First-principles data

crystal  space group  system  method  remark  result
Yb7Au3  P63mc  neutral Yb vacancy (site 3 of 3), 40-atom cell  r²SCAN  doubtful: the average over energy may be far from the value at the Fermi level itself, and can even change the other way  density of states within about 0.4 eV of the Fermi level 6.649 states/eV per atom
intermetallic Ag12InAl3  P4/mmm  -  HSE  doubtful  density of states within about 0.4 eV of the Fermi level 0.277 states/eV per atom
intermetallic Ti3Fe8Al  P3m1  manganese incorporated on the titanium sublattice (next to 1 Al, 12 Fe and 3 Ti), 1/9 substitution  r²SCAN  doubtful  density of states within about 0.4 eV of the Fermi level 0.556 states/eV per atom; spin polarisation near the Fermi level -9.27 %; net spin moment of the cell 46.83 μB; largest spin moment on one atom 3.651 μB
LaScC  Pmmn  -  MS-PBEl  -  density of states within about 0.4 eV of the Fermi level 0.852 states/eV per atom
Ti3TaSn2  P-3m1  neutral Ta vacancy, 54-atom cell  GGA-PBEsol  -  density of states within about 0.4 eV of the Fermi level 0.839 states/eV per atom
Ti3NiAgAl  I4/mmm  -  GGA-PBEsol  -  density of states within about 0.4 eV of the Fermi level 1.047 states/eV per atom; shear modulus (Hill average) 50.47 GPa; Young's modulus (Hill average) 133.3 GPa; energy of mixing from Ti3Ni2Al and Ti3Ag2Al in the P4/mmm structure 54.89 meV/atom; Poisson's ratio (Hill average) 0.321; longitudinal speed of sound in a polycrystal 5.556 km/s
η-carbide Cr3Nb3C  -  -  optB88-vdW  doubtful: the average over energy may be far from the value at the Fermi level itself, and can even change the other way  density of states within about 0.4 eV of the Fermi level 0.870 states/eV per atom
Mo2Ga2C (molybdenum gallium carbide)  P6_3/mmc  -  GGA-PBEsol  -  density of states within about 0.4 eV of the Fermi level 0.417 states/eV per atom